First-principles data

carborundum in F-43m, in shear on (001) along [110], other stresses relaxed
functional: r²SCAN
elastic strain energy per atom at a shear strain of 21%: 343.7 meV per atom
elastic strain energy per atom at a shear strain of 24.5%: 451.3 meV per atom
elastic strain energy per atom at a shear strain of 28%: 559.5 meV per atom
elastic strain energy per atom at a shear strain of 28.5%: 575.0 meV per atom
elastic strain energy per atom at a shear strain of 28.9%: 585.0 meV per atom

O vacancy near the interface of SiO<sub>2</sub> on the polar faces of Al<sub>0.25</sub>Ga<sub>0.75</sub>N, 3.6 Å into the amorphous SiO2 from interface 1, the metal face, (0001), of Al0.25Ga0.75N against SiO2, at a site bonded to 2 Si
functional: r²SCAN
remark: one site in one model; the same calculation in HSE06 missed its lab check
effective U for charge state +1: 0.57 eV

dipalladium silicide in P-62m, magnesium impurity atoms dissolved, rich limits set by the pure elements or spontaneous vacancies, ignoring other compounds
functional: r²SCAN
remark: this method missed its lab check; this route is in doubt
equilibrium activation energy for diffusion by the Pd vacancy mechanism, relative to its most stable site (Pd-rich limit): 4.66 eV
Si-rich equilibrium activation enthalpy of diffusion via V_Pd, with its most stable site as the zero of energy: 1.68 eV

amorphous SiO<sub>2</sub> with 4.1 F/nm², etch step (*O)2SiF2 + Cl(g) → (*O)SiClF2 + *O• (Cl• breaking the Si-O back bond, from the Si side; once the site has reacted with 1 HF), at a site where one Si atom starts bonded to F at 1.56, F at 1.57, O at 1.60, O at 1.60 Å, 1.45 nm² cell
functional: RPBE//r2SCAN+rVV10
remark: r2SCAN+rVV10 missed its lab check on barriers; one patch of a glass that a learned potential made; one site of one small amorphous model; semilocal DFT tends to lower or remove radicals' barriers; the surface is metastable, as it has a lower form
reaction barrier with respect to the adsorbed reactant: 1.20 eV

gaseous SnH3(NiPr2), name: (diisopropylamido)trihydridotin
functional: G0W0@ωB97X-D3(BJ)//ωB97X-D3(BJ)
binding energy of occupied level 1, counted from the highest, with levels of like energy grouped: 7.9 eV

β-Si<sub>3</sub>N<sub>4</sub>(0001) with 6.0 OH/nm² and 6.0 NH/nm², band of the N-H stretch of weakly hydrogen-bonded NH bonded to two Si (one mode per cell) at the reacting site after the step O-H* + HfCl4 → O-HfCl3* + HCl, 1.5 nm² cell
functional: r2SCAN+rVV10
remark: the product may have lower forms
average bond length for the stretching mode: 1.017 Å
Cartesian interatomic force constant along the bond: 40.0 eV/Å²
H···O hydrogen bond distance: 2.39 Å

Si–O scission by H<sub>2</sub>F<sub>3</sub>⁻(aq) at the Si(OH)<sub>2</sub>-O linkage of the ring cluster Si(OH)<sub>2</sub>O(SiH<sub>2</sub>O)<sub>2</sub> representing strained SiO<sub>2</sub>, 3 further explicit waters, etchant at 1 mol/L, associative path
functional: PBE0-D3(BJ)/SMD//B3LYP-D4
remark: this method missed its lab check; the change with temperature is unreliable
log₁₀(k<sub>TST</sub>/s⁻¹) per bond (80 °C, [etchant] = 1 M): 3.3

SiH<sub>3</sub>Cl* → SiH<sub>3</sub>* + Cl* over Si-terminated Mo<sub>3</sub>Si(110) in the presence of 3.0 CO per nm², 1.35 nm² cell
functional: harmonic transition-state theory on rev-vdW-DF2
remark: this method missed its lab check on clean surfaces' barriers
log10 of the forward rate coefficient in s⁻¹ at 200 °C: 10.3
log10 of the forward rate coefficient in s⁻¹ at 300 °C: 10.7
log10 of the forward rate coefficient in s⁻¹ at 400 °C: 11.0
log10 of the backward rate constant in site⁻¹ s⁻¹ at 300 °C and unit coverages: 10.3
base-10 logarithm of the reaction probability per incident gas molecule at 300 °C, if not blocked by the layer: 0.0

reaction Co(cyclo[C(CHCH3)CHCHCHCH])* → Co* + cyclo[C(CHCH3)CHCHCHCH]* on Co/Si-terminated CoSi2(110)
functional: r2SCAN+rVV10//rev-vdW-DF2
remark: the same calculation in rev-vdW-DF2 missed its lab check; the surface itself rearranges
forward activation barrier from the adsorbed reactant: 0.72 eV

OH-terminated m-HfO<sub>2</sub>(-111) (terminal OH: 2.3 nm⁻², bridging OH: 2.3 nm⁻²), surface O atom (bonded to Hf, and to Si of the adsorbate; 0.1 Å above the adsorbate-free surface's top heavy atom) beside reacted SiMeCl3 (split into CH3Cl2Si (on Hf and O) and Cl (on Hf)), coverage 0.76 per nm²
functional: r2SCAN ΔSCF on r2SCAN+rVV10 geometries
remark: its lab check passed, but had no case like this; other products may be lower
O 1s BE (vs. E<sub>vac</sub> of the adsorbate-free surface, one-point calibration to experiment): 535.97 eV
O 1s binding energy shift relative to the substrate peak: 0.77 eV
initial-state contribution to the O 1s core-level shift relative to the substrate peak: 0.03 eV
final-state contribution to the O 1s core-level shift relative to the substrate peak: 0.74 eV

Cl on O's site in amorphous In-Ga oxide (In:Ga = 1:2), at an O site originally bonded to Ga at 1.88 Å, Ga at 1.94 Å, Ga at 2.03 Å, Ga at 2.07 Å
functional: HISS
remark: a learned potential made the glass; not checked against measurements; one site in one model; includes a lasting rearrangement of the glass
ΔE for filling V_O with ½Cl<sub>2</sub> (q = 0 → +1, E<sub>F</sub> = E<sub>CBM</sub>, negative if favorable): -0.48 eV
ΔE for filling V_O with ½Cl<sub>2</sub> (q = +2 → +1, E<sub>F</sub> = E<sub>CBM</sub>, negative if favorable): -1.29 eV

indium zinc oxide (amorphous, 1 In per 5 Zn), O atom (bonded to 2 In and 2 Zn; 3.21 Å from the defect) at an O vacancy (charge +2; the missing O was bonded to 2 In and 2 Zn; nearest metals In at 2.2 Å, Zn at 2.2 Å, In at 2.4 Å, Zn at 2.5 Å and Zn at 3.2 Å)
functional: HSE06 on r2SCAN geometries
remark: such values missed their lab check; a learned potential made the glass; the structure isn't a minimum in HSE06
¹⁷O quadrupole coupling C_Q (eQV_zz/h): 4.86 MHz